DFT results

[PBEsol+SOC] Na3VH6 (R-3): calculated band gap = 0.0 eV
[HSE06+D3(BJ)] Hg3GeS4 (P1) (remark: without LO-TO splitting): highest zone-center phonon frequency = 417 cm-1